Calculations on AsTe (No. 225) with r²SCAN+rVV10 yield a volumetric mass density of 6.63 g/cc, a signed distance to the hull of all other phases (positive above) of 124 meV per atom, a cohesive energy per atom of 2.65 eV per atom and a DOS at the Fermi level of 0.48 per eV per atom.
Calculations on Na4Li5(BO3)3 (No. 15) with r2SCAN yield a volumetric mass density of 2.41 g/cc, a signed distance to the hull of all other phases (positive above) of -1 meV per atom and a cohesive energy per atom of 4.99 eV per atom. Measurements on it find a density of 2.37 g/cm³ (single crystal, directly measured density).
With r2SCAN, we obtain for CuZn2AlTe4 (No. 121) a volumetric mass density of 5.43 g/cc, a signed distance to the hull of all other phases (positive above) of 0 meV per atom and a cohesive energy per atom of 2.94 eV per atom.
With r2SCAN, we obtain for CrB-type HfAl (Cmcm) a volumetric mass density of 9.11 g/cc, a signed distance to the hull of all other phases (positive above) of 20 meV per atom, a cohesive energy per atom of 5.47 eV per atom and a DOS at the Fermi level of 0.51 per eV per atom. Experiment gives it a density of 8.97 g/cm³ (Bf type, powder, directly measured density).
With r2SCAN, we obtain for B27 FeB a volumetric mass density of 6.81 g/cc, a signed distance to the hull of all other phases (positive above) of 20 meV per atom and a DOS at the Fermi level of 0.42 per eV per atom. Measurements on it find a density of 6.75 g/cm³.
Calculations on CuMg2InS4 (No. 31) with r²SCAN+rVV10 yield a volumetric mass density of 3.39 g/cc and a cohesive energy per atom of 3.96 eV per atom.
With r²SCAN+U, we obtain for LaNiO2(O2) (No. 2) a volumetric mass density of 5.62 g/cc and a signed distance to the hull of all other phases (positive above) of 169 meV per atom.
Calculations on Co5Ni (No. 189) with r2SCAN yield a volumetric mass density of 9.23 g/cc, a signed distance to the hull of all other phases (positive above) of 23 meV per atom, a cohesive energy per atom of 4.71 eV per atom and a DOS at the Fermi level of 0.84 per eV per atom.